Calculated properties

amorphous Ca55Al45 / r²SCAN (remark: a learned potential made the glass) / harmonic lattice specific heat CV at 100 K: 0.475 kJ/(kg K) / harmonic lattice specific heat CV at 150 K: 0.590 kJ/(kg K) / harmonic lattice specific heat CV at 200 K: 0.644 kJ/(kg K) / harmonic lattice specific heat CV at 250 K: 0.672 kJ/(kg K) / harmonic lattice specific heat CV at 300 K: 0.689 kJ/(kg K) / harmonic lattice specific heat CV at 400 K: 0.706 kJ/(kg K)
amorphous Fe67B28C5 (at.%) / r²SCAN (remark: a learned potential made the glass) / harmonic lattice specific heat CV at 500 K: 0.559 kJ/(kg K) / harmonic lattice specific heat CV at 600 K: 0.573 kJ/(kg K)
amorphous (SiO2)0.78(Al2O3)0.152(P2O5)0.067 / r2SCAN+rVV10 (remark: a learned potential made the glass) / harmonic lattice specific heat CV at 100 K: 0.266 kJ/(kg K) / harmonic lattice specific heat CV at 150 K: 0.418 kJ/(kg K) / harmonic lattice specific heat CV at 200 K: 0.547 kJ/(kg K) / harmonic lattice specific heat CV at 250 K: 0.654 kJ/(kg K) / harmonic lattice specific heat CV at 300 K: 0.745 kJ/(kg K) / harmonic lattice specific heat CV at 400 K: 0.881 kJ/(kg K)
amorphous Zr50Nb29Ta21 (at.%) / r²SCAN (remark: a learned potential made the glass; some cells are partly ordered) / harmonic lattice specific heat CV at 100 K: 0.167 kJ/(kg K) / harmonic lattice specific heat CV at 150 K: 0.196 kJ/(kg K) / harmonic lattice specific heat CV at 200 K: 0.208 kJ/(kg K) / harmonic lattice specific heat CV at 250 K: 0.214 kJ/(kg K) / harmonic lattice specific heat CV at 300 K: 0.217 kJ/(kg K) / harmonic lattice specific heat CV at 400 K: 0.221 kJ/(kg K)
amorphous (SiO2)0.732(ZrO2)0.237(P2O5)0.031 / r2SCAN+rVV10 (remark: a learned potential made the glass; the cells have voids) / harmonic lattice specific heat CV at 100 K: 0.238 kJ/(kg K) / harmonic lattice specific heat CV at 150 K: 0.366 kJ/(kg K) / harmonic lattice specific heat CV at 200 K: 0.471 kJ/(kg K) / harmonic lattice specific heat CV at 250 K: 0.557 kJ/(kg K) / harmonic lattice specific heat CV at 300 K: 0.628 kJ/(kg K) / harmonic lattice specific heat CV at 400 K: 0.735 kJ/(kg K)
amorphous Fe65B29P6 (at.%) / r²SCAN (remark: a learned potential made the glass) / harmonic lattice specific heat CV at 100 K: 0.229 kJ/(kg K) / harmonic lattice specific heat CV at 150 K: 0.340 kJ/(kg K) / harmonic lattice specific heat CV at 200 K: 0.413 kJ/(kg K) / harmonic lattice specific heat CV at 250 K: 0.462 kJ/(kg K) / harmonic lattice specific heat CV at 300 K: 0.495 kJ/(kg K) / harmonic lattice specific heat CV at 400 K: 0.536 kJ/(kg K)
amorphous (TiO2)0.936(Al2O3)0.064 / r2SCAN+rVV10 (remark: a learned potential made the glass) / harmonic lattice specific heat CV at 500 K: 0.836 kJ/(kg K) / harmonic lattice specific heat CV at 600 K: 0.870 kJ/(kg K)
amorphous Ta57Hf36Si7 oxide / r2SCAN+rVV10 (remark: a learned potential made the glass) / harmonic lattice specific heat CV at 100 K: 0.127 kJ/(kg K) / harmonic lattice specific heat CV at 150 K: 0.186 kJ/(kg K) / harmonic lattice specific heat CV at 200 K: 0.232 kJ/(kg K) / harmonic lattice specific heat CV at 250 K: 0.266 kJ/(kg K) / harmonic lattice specific heat CV at 300 K: 0.293 kJ/(kg K) / harmonic lattice specific heat CV at 400 K: 0.328 kJ/(kg K)
amorphous (SiO2)0.67(TiO2)0.266(B2O3)0.064 / r2SCAN+rVV10 (remark: a learned potential made the glass) / harmonic lattice specific heat CV at 100 K: 0.270 kJ/(kg K) / harmonic lattice specific heat CV at 150 K: 0.414 kJ/(kg K) / harmonic lattice specific heat CV at 200 K: 0.536 kJ/(kg K) / harmonic lattice specific heat CV at 250 K: 0.637 kJ/(kg K) / harmonic lattice specific heat CV at 300 K: 0.722 kJ/(kg K) / harmonic lattice specific heat CV at 400 K: 0.851 kJ/(kg K)
amorphous Al0.38Si0.28Sr0.2Hf0.14O1.131N0.319 / r2SCAN+rVV10 (remark: a learned potential made the glass) / harmonic lattice specific heat CV at 100 K: 0.190 kJ/(kg K) / harmonic lattice specific heat CV at 150 K: 0.288 kJ/(kg K) / harmonic lattice specific heat CV at 200 K: 0.370 kJ/(kg K) / harmonic lattice specific heat CV at 250 K: 0.437 kJ/(kg K) / harmonic lattice specific heat CV at 300 K: 0.490 kJ/(kg K) / harmonic lattice specific heat CV at 400 K: 0.565 kJ/(kg K)
amorphous (In2O3)0.258(SnO2)0.289(ZnO)0.277(WO3)0.176 / r2SCAN+rVV10 (remark: a learned potential made the glass) / harmonic lattice specific heat CV at 500 K: 0.428 kJ/(kg K) / harmonic lattice specific heat CV at 600 K: 0.442 kJ/(kg K)
amorphous (La2O3)0.5(Nb2O5)0.5 / r2SCAN+rVV10 (remark: a learned potential made the glass) / harmonic lattice specific heat CV at 500 K: 0.456 kJ/(kg K) / harmonic lattice specific heat CV at 600 K: 0.470 kJ/(kg K)
amorphous 50.4CaO·27.3Al2O3·9.2BaO·2.2Y2O3·4.8B2O3·6.2MgO / r2SCAN+rVV10 (remark: a learned potential made the glass) / harmonic lattice specific heat CV at 100 K: 0.265 kJ/(kg K) / harmonic lattice specific heat CV at 150 K: 0.407 kJ/(kg K) / harmonic lattice specific heat CV at 200 K: 0.517 kJ/(kg K) / harmonic lattice specific heat CV at 250 K: 0.601 kJ/(kg K) / harmonic lattice specific heat CV at 300 K: 0.665 kJ/(kg K) / harmonic lattice specific heat CV at 400 K: 0.751 kJ/(kg K)
amorphous (SnO2)0.656(GeO2)0.269(In2O3)0.075 / r2SCAN+rVV10 (remark: a learned potential made the glass) / harmonic lattice specific heat CV at 100 K: 0.163 kJ/(kg K) / harmonic lattice specific heat CV at 150 K: 0.245 kJ/(kg K) / harmonic lattice specific heat CV at 200 K: 0.309 kJ/(kg K) / harmonic lattice specific heat CV at 250 K: 0.358 kJ/(kg K) / harmonic lattice specific heat CV at 300 K: 0.395 kJ/(kg K) / harmonic lattice specific heat CV at 400 K: 0.443 kJ/(kg K)
amorphous Co82B18 (at.%) / r²SCAN (remark: a learned potential made the glass) / harmonic lattice specific heat CV at 100 K: 0.227 kJ/(kg K) / harmonic lattice specific heat CV at 150 K: 0.320 kJ/(kg K) / harmonic lattice specific heat CV at 200 K: 0.374 kJ/(kg K) / harmonic lattice specific heat CV at 250 K: 0.408 kJ/(kg K) / harmonic lattice specific heat CV at 300 K: 0.430 kJ/(kg K) / harmonic lattice specific heat CV at 400 K: 0.456 kJ/(kg K)
amorphous Ni82Co12P6 (at.%) / r²SCAN (remark: a learned potential made the glass; some cells are partly ordered) / harmonic lattice specific heat CV at 500 K: 0.423 kJ/(kg K) / harmonic lattice specific heat CV at 600 K: 0.428 kJ/(kg K)